Computed values

With LDA, we obtain for MgB$_{2}$GeO$_{6}$ (space group R$\bar{3}$) (under 4 GPa pressure) a calculated minimum direct band gap of 4.890 eV.
With r2SCAN, we obtain for cubic LaCoO$_{3}$ a reflectivity R(λ = 589 nm) of 30.21 %, a 589 nm refractive index of 1.537, a 589 nm extinction coefficient of 1.540, a 193 nm refractive index of 2.269 and a 193 nm extinction coefficient of 1.098.
With HSE06, we obtain for CaPd$_{3}$Ge (space group Imma) (at the lattice parameters of BaPd$_{3}$Ge) a near-Fermi-level density of states (DOS, window half-width ≈ 0.2 eV) of 0.359 states/eV per atom.
With r2SCAN, we obtain for OsGa$_{2}$ (space group Fddd) a compression modulus of 203 GPa.
With r²SCAN+SOC, we obtain for La$_{6}$Bi$_{3}$PTe$_{2}$ (space group C2/m) a near-Fermi-level density of states (DOS, window half-width ≈ 0.4 eV) of 0.379 states/eV per atom.
With r²SCAN+D3(BJ), we obtain for 1T-HfSe$_{2}$ (space group P$\bar{3}$m1) (under uniaxial strain of +3% in the [0001] direction) an electron effective mass of 0.48 mₑ.
With rev-vdW-DF2, we obtain for GeBi$_{2}$Te$_{4}$ (space group R$\bar{3}$m) (R$\bar{3}$m-ordered, unlike-pair fraction 20%) a mean atomic volume of 32.6 Å³/atom.
With SevenNet-l3i5 (machine-learned potential), we obtain for MgGeH$_{6}$ (space group R$\bar{3}$) a shear modulus (VRH average) of 15.38 GPa, an aggregate Young's modulus Y (VRH) of 36.58 GPa, an elastic constant C$_{11}$ of 35.55 GPa, an elastic constant C$_{12}$ of 3.32 GPa, an elastic constant C$_{13}$ of 14.26 GPa and an elastic constant C$_{33}$ of 49.60 GPa.